DFT results

* surface-fluorinated α-Al₂O₃(0001), 10.2 F nm⁻², ligand transfer F* + HI → I* + HF, which hands I to a top Al atom (originally bonded to 2 O and 2 F), 1.37 nm² slab cell: rev-vdW-DF2//r²SCAN+rVV10 (remark: not checked against measurements; the starting site has a lower form) energy of the most strongly bound state found (relative to the separated reactants) -0.40 eV, reaction energy (from the most strongly bound state found to the separated products) 0.69 eV
* baddeleyite (ZrO₂), lanthanum–lanthanum defect pair (La_Zr–La_Zr), charge -1, spin 1/2, about C1 symmetry, nucleus: La with 7 O at 2.25 to 2.44 Å, part of the defect, 4.38 Å from the atom with the most spin: PBEsol on HSE06 geometries (remark: this charge is never the stable one) net spin on the atom (in its Voronoi cell) 0.004 electrons
* wurtzite GaN (space group P63mc), Fe on Ga's site next to Mg on Ga's site, charge 0, spin 2, about Cs symmetry, nucleus: Ga with 4 N at 1.91 to 1.98 Å, 3.21 Å from the atom with the most spin, mean of 2 alike: r²SCAN on HSE06 geometries (remark: the sign means little, as η is near 1) quadrupole coupling eQVzz/h of ⁶⁹Ga 12.0 MHz
* amorphous ternary oxide containing indium and gallium in a mole ratio of 2 to 1, O atom (bonded to 1 In and 3 Ga; 2.66 Å from the defect) at an O vacancy holding two H (charge +2; as one H on metal and a hydroxyl; the missing O was bonded to 1 In and 2 Ga; nearest metals Ga at 2.0 Å, Ga at 2.1 Å, In at 2.4 Å, In at 3.0 Å and Ga at 3.7 Å): HSE06 on r²SCAN geometries (remark: such values missed their lab check; a learned potential made the glass) quadrupole coupling C_Q of ¹⁷O 2.25 MHz
* Hf(NH2)Cp2Cl2 adsorbed on Hf/N-terminated HfN(100): rev-vdW-DF2 (remark: an adsorbate's ring lies on the surface, and has nearly left its metal) Hf-H bond length within the adsorbate 2.13 Å, longest Hf-Cl bond length within the adsorbate 2.63 Å, Hf-N bond length within the adsorbate 2.21 Å
* the reactant complex of the gas-phase protolysis W(OH)Br4 + H2O → W(OH)2Br3 + HBr, doublet: PBE0-D3(BJ)//ωB97X-D3(BJ) (remark: not checked against measurements; strong spin-orbit coupling is left out) enthalpy at 298 K relative to the separated reactants -62.3 kJ/mol
* germanium (100)-(2×1) surface with one SH group and one hydrogen atom per dimer and the groups lined up on one side of the row, band of the rock of CH3 bonded to Si (mixed with the antisymmetric Si-C stretch of CH3 bonded to Si; the 3rd highest in wavenumber of 3 such; 3 modes per cell) at the reacting site after the step S-H* + SiMe3(NMe2) → S-SiMe3* + HNMe2, 1.3 nm² per periodic cell: GGA-PBEsol (remark: the product may have lower forms) harmonic wavenumber (intensity-weighted mean) 660 cm-1
* dissociation of adsorbed NiCl₂ into adsorbed NiCl and Cl on C₂H₅-precovered Al/Ni-terminated NiAl(110) (5.3 C₂H₅/nm²), slab cell with a surface area of 0.94 nm²: harmonic transition-state theory on optB88-vdW//rev-vdW-DF2 (remark: the same calculation in rev-vdW-DF2 missed its lab check on clean surfaces' barriers; an adsorbed state may be short-lived; the layer rearranges into a lower form than its reference; the layer has a lower arrangement that the search missed; the saddle has no imaginary mode on a rigid slab; counts from the reactant's rearranged layer; the top may be too high, as its layer is in a higher form than the reactant's) log10 of the backward rate constant in s⁻¹ (300 °C, per site at unit coverages) 2.5
* diffusion of Zn in bulk bcc Mo: r²SCAN (remark: this method missed its lab check) energy of the substitutional Zn above the most stable state of Zn there 0.00 eV, energy of the pair of substitutional Zn and a vacancy on Mo sites above the most stable state of Zn there 2.88 eV
* uncovered (0001) face of ruthenium, band of the C-H stretch of CH bonded to two C and Ru (4 modes per cell) at the reacting site after the step C5H5* → C5H4* + H* (earlier: Cp is adsorbed alone), 1.0 nm² per periodic cell: r²SCAN+rVV10 (remark: such values missed their lab check in r2SCAN+rVV10; the product may have lower forms) harmonic wavenumber (intensity-weighted mean) 3154 cm-1, anharmonic wavenumber (Morse estimate) 3023 cm-1, harmonic wavenumber with D in place of H 2330 cm-1
* TaN(001)–amorphous HfO₂–TaN(001) junction with O added at an areal density of 4.8 nm⁻², Ta atom (bonded to 5 N at 1.90 to 2.42 Å; 1.9 Å from the defect's centre; in the electrode's outer plane) at an O vacancy (2.0 Å into the amorphous HfO2 from the electrode's outer plane) in a stack: LAK ΔSCF on r²SCAN geometries (remark: atoms' shifts narrowly missed their lab check; one small model of the interface; the stack has a lower, rebuilt form; includes a wider rearrangement of the stack; atoms move off their sites) difference of the Ta 4f binding energy from that of gaseous TaF5 (the solid's counted from the Fermi level, and the gas's from the vacuum level) -11.57 eV, core-level Ta 4f binding-energy shift (relative to the mean line inside the electrode without the defect) 0.21 eV
* InAlP2 (space group P-4m2), N on P's site: r²SCAN with HSE06 band edges (remark: a charge may not be stable) transition level above valence band (0/-2) 2.26 eV, transition level below conduction band (0/-2) 0.00 eV
* amorphous SiO₂ (densified), reaction Si-O + HCl → Si-Cl + H-O of one molecule with one Si-O bond, one bond selected for low E_TS, r = 1.65 Å, CN(attacked Si) = 4 O, CN(leaving O) = 2 Si, θ(Si–O–Si) = 116°: PBE0-D3(BJ) on r²SCAN+rVV10 geometries (remark: not checked against measurements; the glass is a bond-switching model) energy of the molecule beside the bond before it reacts (relative to the free gas and the empty glass) -0.39 eV
* a-InGaZnO (In:Ga:Zn = 3:1:1), O atom (bonded to 2 In, 1 Ga and 1 Zn; 3.04 Å from the defect) at an O vacancy (charge 0; the missing O was bonded to 1 In and 2 Ga; nearest metals In at 1.4 Å, Ga at 1.8 Å, Ga at 2.3 Å, In at 3.5 Å and In at 3.5 Å): r²SCAN (remark: not checked against measurements; a learned potential made the glass; it may ionize in a larger cell; with the core hole its sign may differ) initial-state O 1s binding-energy shift (relative to its element's mean in the defect-free film) -0.39 eV, initial-state O 1s binding-energy shift (relative to the same atom without the defect) -0.01 eV
* diffusion of the interstitial O along the Σ3 (112)[1-10] symmetric tilt grain boundary in CsCl-type RhAl: RPBE (remark: not checked against measurements) migration barrier in the easiest direction minus the bulk's, plus the segregation energy -0.53 eV
* interstitial H near the interface of SiO2 on the polar faces of GaN, 1.8 Å into the amorphous SiO2 from interface 1, the Ga face, (0001), of GaN against SiO2, bonded to 1 O at charge +1, bonded to 1 Ga at charge -1, Fermi level at the VBM of GaN, against H2 molecules: HISS (remark: one site in one model; not checked against measurements) formation energy (charge +1) -3.11 eV, formation energy (charge -1) 2.84 eV
* substitutional Bi on the Mo site in amorphous MoN, site-averaged: r²SCAN (remark: not checked against measurements; a learned potential made the glass; only 1 site gave a value; sites were chosen for an easy hop of the host's atom) activation energy of the vacancy hop relative to Mo's own (barrier difference less binding) -3.16 eV
* gaseous PMe2(OiPr), name: isopropoxydimethylphosphine: PBE0-D3(BJ)//ωB97X-D3(BJ) (remark: not checked against measurements) vertical ionization energy 8.29 eV, adiabatic ionization energy 7.36 eV
* anatase TiO2 with 1 Ga for Ti and 1 interstitial Li in 16 formula units, lowest arrangement found, stress-free: HSE06 on r²SCAN+rVV10 geometries (remark: the same calculation in r2SCAN+rVV10 missed its lab check; the rutile cell can't hold a distortion that may lower it; these methods wrongly put other TiO2 phases below rutile) energy relative to the rutile phase -93.2 meV per formula unit
* h-BN (space group #194), magnesium–hydrogen defect pair (Mg_B–Hᵢ), experimental lattice constants, q = 0: r²SCAN (remark: such values missed their lab check) initial-state N 1s binding-energy shift from the perfect crystal (one atom 1.4 Å from the defect's centre) 0.34 eV, initial-state N 1s binding-energy shift from the perfect crystal (mean over 2 atoms 1.7 Å from the defect's centre) -2.15 eV, initial-state N 1s binding-energy shift from the perfect crystal (one atom 3.2 Å from the defect's centre) 1.21 eV, initial-state N 1s binding-energy shift from the perfect crystal (one atom 3.5 Å from the defect's centre) 0.04 eV
* SrTiO₃ in the cubic Pm-3m structure with 3.7% of the Sr atoms replaced by La (6.2×10²⁰ cm⁻³), periodic neutral impurities, r2SCAN lattice of the undoped host, spin-orbit coupling neglected: LAK on r²SCAN geometries (remark: not checked against measurements; forms that distort the whole host were lower) Fermi level above the conduction band edge 0.107 eV
* Zn_3/β-Si₃N₄(10-10) with surface NH₂ and NH densities of 4.5 and 4.5 nm⁻², respectively, unreacted with the surface: r²SCAN+rVV10 (remark: this method missed its lab check; may include a change of the surface itself) energy of the heaped or upright form less the flat-lying form 0.28 eV
* isolated slab with 5 metal-atom layers built from bulk ferroelectric Pca21 Hf₀.₅Zr₀.₅O₂ in the (111) orientation, polarization along c, alternating Hf and Zr planes, 1 × (O²⁻ added at +P, O²⁻ taken off at −P) per 45 Å² cell: one-shot HSE06 on r²SCAN+rVV10 orbitals and geometries (remark: not checked against measurements; includes the effect of the field from its faces' net charge) excess energy per surface area (mean of both faces, relative to the crystal) 1.358 J/m², energy relative to the bulk monoclinic (P21/c) phase 450.9 meV per cation, energy change from the bare film (per pair of charges put on the faces, negative if favorable) 0.356 eV
* tetragonal SrTiO3 (space group I4/mcm), Ru on Ti's site, charge +1, spin 3/2, about C1 symmetry, nucleus: O with 1 Ru at 1.91 Å, 1 Ti at 2.07 Å and 2 Sr at 2.66 to 2.74 Å, 1.91 Å from the atom with the most spin: HSE (remark: some of the distortion may be the host's own) net p spin on the atom (in its PAW sphere) 0.127 electrons